[GGA-PBEsol] VW3O8 in Pmmn (remark: doubtful: the cells may differ in a second way, such as a distortion that only some of them made, so their differences needn't come from the stated change): energy difference ΔE with respect to the Immm ordered configuration = -14.88 meV atom⁻¹
[BEEF-vdW] In2GaSb3 in C2/m, C2/m order (remark: doubtful: it includes the strain energy of another functional's geometry): energy difference ΔE with respect to the Immm ordered configuration = -4.458 meV atom⁻¹